Simulation summary

Hf6Ir5Rh [P-1, no. 2], neutral point defect Ir_Hf (site 1 of 3), 24-atom cell, from the pure elements; LDA (remark: doubtful: it includes the strain energy of another functional's geometry); energy of formation: 3.29 eV
Sr2CaIn2As4 [P-1, no. 2], neutral point defect O_i, 36-atom cell, from the pure elements; MACE-MPA-0+D3(BJ) (machine-learned potential); energy of formation: -2.51 eV
HfZrS2Se2 [P21/m], neutral Zr-on-Hf antisite, 24-atom cell, from the pure elements; r2SCAN+D3(BJ); energy of formation: -0.02 eV
Ba2RhPdGa [P4/nmm, no. 129], neutral point defect Pd_Ga, 30-atom cell, from the pure elements; HSE06 (remark: doubtful: it includes the strain energy of another functional's geometry); energy of formation: 1.49 eV
α-FeMoO4, neutral point defect V_O (site 4 of 5), 24-atom cell, from the pure elements; PBEsol; energy of formation: 4.19 eV
MgYNi4 [F-43m], neutral Ni-on-Y antisite, 24-atom cell, from the pure elements; HSE06 (remark: doubtful: it includes the strain energy of another functional's geometry); energy of formation: 3.23 eV
PbGeP2O8 [C2/c, no. 15], neutral point defect Pb_P, 48-atom cell, from the pure elements; r2SCAN; energy of formation: 9.38 eV
MgIn5Se8 [I-4m2, no. 119], neutral point defect Se_i, 28-atom cell, from the pure elements; HSE06 (remark: doubtful: it includes the strain energy of another functional's geometry); energy of formation: 0.91 eV